1. LuGaO3 (R3c): DFT (PBEsol) density 8.676 g/cm³, mean distance to the nearest neighbour 1.991 Å, lattice constant a 5.341 Å, lattice constant c 13.61 Å, mean distance from the Lu site to its 6 nearest neighbours 2.240 Å [experiment: LuGaO3 (phase not stated): density = 8.8 g/cm³]